First-principles data

With GGA-PBE, we obtain for La2SnTe [R-3m] a crystal density of 6.16 g/cm³, a signed distance to the hull of all other phases (positive above) of 1 meV/atom, a cohesive energy (E_coh) of 4.71 eV/atom and a D(E_F) of 0.26 per eV per atom.
Calculations on LiK2P [Cmcm] with r2SCAN+rVV10 yield a total magnetic moment per atom of 0.00 μB/atom.
Calculations on Cd4Au5Na [P4/mmm] with r2SCAN+rVV10 yield a formation energy per atom of -0.20 eV/atom.
With r²SCAN, we obtain for ZnCaNI [P63mc] a total magnetic moment per atom of 0.00 μB/atom.
Calculations on W2Se3S [P-6m2] with r²SCAN (remark: or more) yield a highest hole effective mass in any crystal direction of 50 m_0.
With HSE, we obtain for TaAlCaO5 [C2/c] a calculated minimum direct energy gap of 5.65 eV and a calculated electronic band gap E_g with SOC included of 5.54 eV.
With r²SCAN, we obtain for Tl2TeO3 [P63] a conduction-band effective mass of 0.88 m_0.
With r2SCAN+rVV10, at 0 K, by one route, we obtain for TlCl3 [I4/mmm] a spontaneous polarization P_s of 0.0 μC/cm².
Calculations on Nb3N4 [I-4m2] with r²SCAN yield a calculated electronic band gap of 0.00 eV.
With r2SCAN+rVV10, we obtain for RbAt [Fm-3m] a crystal density of 4.71 g/cm³ and a signed distance to the hull of all other phases (positive above) of -254 meV/atom.
Calculations on AuBr [Cmme] with vdW-DF-cx yield a total magnetic moment per atom of 0.00 μB/atom.
With r²SCAN, we obtain for AuNa2As [Cmcm] a crystal density of 5.84 g/cm³ and a signed distance to the hull of all other phases (positive above) of -76 meV/atom.
With rev-vdW-DF2, we obtain for HF4N [P21] a volume of 13.7 Å3/atom.
Calculations on NaTlBa2Te4 [I-42m] with HSE yield a calculated electronic band gap of 1.43 eV.
Calculations on Hf3Cl10 [P-1] with derived from perturbation theory for the dielectric response (r2SCAN) yield a maximum principal refractive index n_max of 2.54 and a max. principal BEC of Hf of 7.49 e.
Calculations on La2H3 [R-3m] with r2SCAN+rVV10 yield a crystal density of 5.47 g/cm³, a cohesive energy (E_coh) of 3.64 eV/atom and a D(E_F) of 0.328 per eV per atom.